InSbTe4 (C2/m, monoclinic) / vdW-DF-cx / D_calc 5.90 g/cc / total DOS at the Fermi energy 0.44 per eV per atom
LiRa3Zr5Ta3O21 (Cmc21, orthorhombic) / DFT (r2SCAN) / D_calc 7.08 g/cc / decomposition energy ΔEd (compound minus competing phases) 19 meV/atom / atomisation energy per atom 6.98 eV atom⁻¹